NbTaGe (Fmmm), on the lattice of TaNbSi by DFT-PBEsol (remark: without LO-TO splitting) -> highest optical phonon frequency at Γ 338 cm-1